r2SCAN meta-GGA run on Ru segregated at the Σ5 (210)[001] symmetric tilt grain boundary in bcc W, W substitutional site, 1.1 Å off the boundary plane, 1 solute/0.90 nm² (remark: this method missed its lab check) finished: segregation energy relative to a substitutional site in bulk W (negative = favorable segregation) = -1.26 eV